DFT results

When the etch step (*O)2SiF(OH) + HF(g) + NH3(g) → (*O)SiF2(OH) + *OH + NH3(g) (HF breaking the Si-O back bond, with NH3 as the proton's relay) on OH-covered amorphous SiO2 (4.1 nm⁻²) (bonded neighbors of one Si in the initial state: F (1.59 Å), O (1.59 Å), O (1.61 Å), O (1.63 Å), lateral cell area 1.45 nm²) is calculated with RPBE//r2SCAN+rVV10 (remark: r2SCAN+rVV10 missed its lab check on barriers; a better way to the gas may need less; one patch of a glass that a learned potential made; one site of one small amorphous model; the reference surface relaxed to a lower form; the surface is metastable, as it has a lower form), the max_(i<j) (Ej − Ei) along the reaction path, including desorption is 0.76 eV. When a Cl atom (bonded to Hf; one of 4 alike) of intact adsorbed HfCl4 on (OH + H)/Si(100)-(2×1) (one pair per dimer, all OH on one side of the row) (at a coverage of 0.85/nm²) is calculated with r2SCAN ΔSCF on r2SCAN+rVV10 geometries (remark: its lab check passed, but had no case like this), the Cl 2p3/2 binding energy (referenced to the vacuum level of the adsorbate-free surface, calibrated to one measured line) is 202.96 eV. When intact adsorbed HfCp2Cl2 on amorphous Al2O3 with 7.2 OH per nm² (coverage 0.90 per nm²) is calculated with r2SCAN on r2SCAN+rVV10 geometries (remark: one small patch, and a learned potential made the glass; the surface is metastable, as it has a lower form), the adsorbate-induced VL shift vs. the surface before adsorption is -0.18 eV. We ran DD-PBE0 on HSE06 geometries on the V_Si defect in HfSiO4 in I4_1/amd (charge -1, spin 1/2, about C1 symmetry, nucleus: O with 2 Hf at 1.95 to 1.96 Å, 2.49 Å from the atom with the most spin) (remark: the sign means little, as η is near 1) and found that its ¹⁷O NQCC is -0.79 MHz. We ran rev-vdW-DF2//r2SCAN+rVV10 on the reaction [C4H9S]* + Mo(C6H6)2 → [C4H9S]Mo(C6H6)* + C6H6 at a full inhibitor layer of butanethiol (bound by BuSH → C4H9S* + ½ H2; 5.9 per nm²), less one molecule per cell, on pristine Mo(110) (in-plane cell area 1.54 nm²) (remark: not checked against measurements; from a constrained structure, not a true saddle; its electronic state is in doubt) and found that its reaction barrier from the adsorbed state is 5.59 eV. We ran r2SCAN meta-GGA on the Al_Cu defect in Cu2O in Pn-3m and found that its unpaired electron count at charge +2 is 0.0, its unpaired electron count at charge +1 is 1, its unpaired electron count at charge 0 is 0.0 and its μ_Al in the PAW sphere at defect charge state q = +1 is 0.08 μB. When the surface reaction Mo(NH2)Cl3(ads) → Mo(NH)Cl3(ads) + H(ads) on the Mo/N-terminated (001) plane of β-Mo2N is calculated with RPBE//rev-vdW-DF2, the forward barrier Ea,fwd, referenced to the adsorbed reactant is 1.37 eV. We ran ωB97M-V/C-PCM//B3LYP-D4 with no outer waters and a literature proton hydration energy on the acid dissociation [Pt(OH)3(H2O)]⁻ ⇌ [Pt(OH)4]²⁻ + H⁺ in aqueous solution (remark: the same calculation in ωB97M-V/SMD missed its lab check) and found that its −log₁₀ Ka (T = 25 °C) is 14.5. When off-center substitutional O at the Ir site in Ir in Fm-3m is calculated with r2SCAN meta-GGA (remark: not checked against measurements; may not be converged with the cell's size), the site energy of O relative to its most favourable site, E_f − E_f,min is 0.00 eV. When a Si_As-S_As pair in zinc-blende GaAs in F-43m (charge 0, Cs symmetry, local vibrational mode: the highest of 3) is calculated with PBEsol at r2SCAN's lattice, the harmonic frequency calculated in the 64-atom host supercell with one k-point is 380 cm^-1. When the gas-phase dissociative electron attachment e⁻ + GeH(OMe) → Ge(OMe)⁻ + H is calculated with ωB97M-V//ωB97X-D3(BJ) (remark: not checked against measurements), the minimum energy thermochemically required for the reaction at 0 K is 2.29 eV. We ran r2SCAN meta-GGA on the nonpolar orthorhombic Pbcn polymorph of Hf0.5Zr0.5O2 at an Si cation fraction of 3.12% (0 GPa, Zr16Hf15SiO64 quasirandom supercell, single configuration) (remark: not checked against measurements) and found that its shortest axis of the pseudocubic unit cell is 4.929 Å, its pseudocubic lattice parameter bpc, with apc ≤ bpc ≤ cpc is 5.198 Å and its pseudocubic long-axis length is 5.695 Å. When the removal of one surface atom as InF3(g) on initially bare amorphous InGaZnO4 surface after substitution of 2 F for each of 7.7 O atoms per nm² (1.16 nm² slab cell) is calculated with rev-vdW-DF2//r2SCAN+rVV10 (remark: not checked against measurements; a rebuilt layer, which a real surface needn't reach; an upper bound; one patch of a glass that a learned potential made), the lowest-energy removal cost among the sites examined, any ligands taken off the surface is 4.56 eV. When amorphous Ta50Si20N30 with one Ta atom replaced by Au (averaged over the different sites) is calculated with PBEsol on r2SCAN geometries (remark: not checked against measurements; a learned potential made the glass; some hops differ from the host atom's; only 2 sites gave a value; sites were chosen for an easy hop of the host's atom), the binding energy with an adjacent tantalum vacancy, positive when binding is favorable is 0.57 eV. We ran r2SCAN-D4/SMD//B3LYP-D4 on the splitting of the Ge-Ge bond by HF under aqueous conditions in the GeH(GeH3)F-GeH3 cluster representing germanium (plus 3 explicit H2O, etchant conc. 1 M, proceeding associatively) (remark: this method missed its lab check; ωB97M-V's barriers for Ge and SiGe are far above those from measured etch rates) and found that its Gibbs free energy barrier at 25 °C (largest rise from the reactants or any preceding minimum) is 139.2 kJ/mol and its log10 of the pseudo-first-order Eyring rate constant per bond in s⁻¹ at 25 °C and 1 mol/L etchant is -11.6. When gaseous MoCp(NO) (name: (cyclopentadienyl)(nitrosyl)molybdenum) is calculated with r2SCAN-D4//ωB97X-D3(BJ) (remark: not checked against measurements), the first VDE of the corresponding monoanion is 1.71 eV. We ran r2SCAN+rVV10 on Ce-doped polar orthorhombic Hf0.5Zr0.5O2 (Pca2₁) with Ce on 6.25% of cation sites ((001)-oriented film at 0% biaxial strain, single Hf15Zr15Ce2O64 special quasirandom structure, lowest unconstrained polarization-switching path found for 32 formula units) and found that its volume per cation site at the transition state is 33.99 Å3 and its calculated band gap (at the transition state) is 2.5 eV. When a C atom (bonded to 2 C and 2 Co) of intact adsorbed dicobalt hexacarbonyl tert-butylacetylene on bare Rh(111) surface (at a coverage of 1.01/nm²) is calculated with r2SCAN ΔSCF on r2SCAN+rVV10 geometries (remark: its lab check passed, but had no case like this; at best metastable, as a reacted form is lower), the Fermi-referenced C 1s XPS binding energy calibrated to a single measured peak is 283.70 eV. We ran rev-vdW-DF2 on stepped Ru(10-15) with one Ru atom at a depth of 3.9 Å replaced by As and found that its As height above the topmost atoms of the clean surface is -3.87 Å, its off-centre displacement of the arsenic atom is 0.02 Å, its minimum As–Ru interatomic distance is 2.66 Å, its As Bader charge is -0.04 e and its greatest distance moved by a host atom is 0.07 Å. We ran PBEsol ΔSCF on r2SCAN+rVV10 geometries on Si0.5Ge0.5(100)-(2×1), with one H on each dimer atom (remark: one random arrangement of the alloy) and found that its Si 2p3/2 core-electron binding energy (CEBE) in the slab interior at ~4 Å depth, referred to vacuum and anchored to one measured line is 104.08 eV. We ran rev-vdW-DF2 on SiH2I2 adsorbed on Si-terminated PtSi(011) (axes b < a < c) precovered with 6.3 Cl per nm² (1.58 nm² cell) (remark: this method missed its lab check on clean surfaces; the surface itself rearranges) and found that its E_ads (negative if bound) is -0.32 eV. When AlFI* dissociation to AlF* + I* on the RhAl(110) surface exposing both Al and Rh is calculated with harmonic transition-state theory on rev-vdW-DF2 (remark: this method missed its lab check on barriers; a pose with a barely broken bond is lower; DFT didn't follow the whole path), the log10 of the forward rate constant in s⁻¹ at 200 °C is 12.1, the log10 of the forward rate constant in s⁻¹ at 300 °C is 12.1 and the log10 of the forward rate constant in s⁻¹ at 400 °C is 12.1. We ran PBE0-D3(BJ)//ωB97X-D3(BJ) on the gas-phase dissociation SiMe2(SiH3) → SiMe(SiH3) + CH3 (remark: not checked against measurements) and found that its bond cleavage energy at 0 K is 2.99 eV. We ran scalar-relativistic LDA on a single gas-phase pair of neutral Mg and Ga atoms (lowest-energy state found, zero impact parameter, as a function of c.m. collision energy) (remark: not checked against measurements) and found that its minimum approach distance at an energy of 1 eV is 2.009 Å, its minimum approach distance at an energy of 3 eV is 1.811 Å, its minimum approach distance at an energy of 10 eV is 1.476 Å, its minimum approach distance at an energy of 30 eV is 1.164 Å, its minimum approach distance at an energy of 100 eV is 0.887 Å and its minimum approach distance at an energy of 300 eV is 0.672 Å. When a freestanding (112)-oriented tetragonal ZrO2 (P42/nmc) thin film with a thickness of 8 cation layers (Miller indices referred to a 3.6 × 3.6 × 5.2 Å cell, under -1.5% biaxial strain, clean surfaces) is calculated with r2SCAN+rVV10 (remark: not checked against measurements), the layer-averaged cation Bader charge (cation layer 1 from the surface, mean of top and bottom) is 2.61 e, the layer-averaged cation Bader charge (cation layer 2 from the surface, mean of top and bottom) is 2.65 e, the layer-averaged cation Bader charge (cation layer 3 from the surface, mean of top and bottom) is 2.69 e and the layer-averaged cation Bader charge (cation layer 4 from the surface, mean of top and bottom) is 2.68 e. When the gas-phase reaction P(NEtMe)3 + H2O → P(NEtMe)2(OH) + HNEtMe is calculated with transition-state theory on r2SCAN-D4//PBE0-D3(BJ) (remark: not checked against measurements; the barrier from the reactants' complex may be much higher), the log10 of the reaction frequency per molecule (s⁻¹) in 100 Pa of co-reactant at 200 °C is -11.4, the log10 of the reaction frequency per molecule (s⁻¹) in 100 Pa of co-reactant at 300 °C is -9.1 and the log10 of the reaction frequency per molecule (s⁻¹) in 100 Pa of co-reactant at 400 °C is -7.5. We ran rev-vdW-DF2 on a 3-layer stack of BN in Ab Bc Ab stacking (stacking read from the bottom up, capitals denote anions, electrostatically doped in a symmetric double-gate geometry, carrier temperature 300 K, ions clamped) (remark: not checked against measurements; rough if the carriers fill a light pocket) and found that its EF − EV at p = 3×10¹³ cm⁻² is -7 meV, its EF − EV at p = 1×10¹³ cm⁻² is 29 meV and its EF − EV at p = 0.3×10¹³ cm⁻² is 63 meV. We ran r2SCAN+rVV10 on lithium and zirconium co-doped zinc blende GaN, 2.08 at.% Li and 4.17 at.% Zr on the cation sublattice (0 GPa, Ga45Zr2LiN48 quasirandom supercell, single configuration) (remark: not checked against measurements) and found that its cell length a is 4.512 Å. When vacancy-mediated titanium diffusion on the tungsten sublattice in body-centered cubic W (path: the lowest for long-range travel) is calculated with r2SCAN meta-GGA (remark: a rival form or path lies close; the same calculation in PBEsol missed its lab check), the lowest eigenvalue of the saddle-point elastic dipole tensor relative to the orientation-averaged ground state (positive for lattice expansion) is -3.9 eV, the middle principal value of the elastic dipole difference between the transition state and the orientational average of the ground state, positive for expansion is 5.1 eV and the largest eigenvalue of ΔPij = Pij(saddle) − ⟨Pij(ground state)⟩ averaged over orientations (positive for lattice expansion) is 5.8 eV. When the gas-phase reaction SiCpF3 → SiCpF2 + F is calculated with PBE0-D3(BJ), the Si-F internuclear distance to the outgoing ligand in the undissociated reactant is 1.579 Å, the total Wiberg-Mayer bond order to the leaving ligand is 0.68, the compliance-based force constant of the bond that breaks is 565 N/m, the QTAIM charge of the leaving ligand in the reactant is -0.85 e and the vertical electronic dissociation energy (unrelaxed fragments) is 664 kJ/mol. We ran HISS on H interstitial near the Si4O5N2–Si(001) interface (0.4 Å into Si from interface 2, 1 Si bonds at q = +1, 1 Si bonds at q = -1) (remark: one site in one model; shallow levels aren't counted) and found that its equilibrium trap charge state with EF at Ev of Si is 1 e and its stable charge state with the Fermi level at the conduction band minimum of Si is -1 e. When a Cl atom (bonded to Al of the surface) of reacted SiH2Cl2 (split into ClH2Si (on Al) and Cl (on Al)) on bare Al(111) (coverage 0.91 per nm²) is calculated with RPBE ΔSCF on r2SCAN+rVV10 geometries (remark: its lab check passed, but had no case like this; other products may be lower), the Fermi-referenced Cl 2p3/2 XPS binding energy calibrated to a single measured peak is 198.29 eV.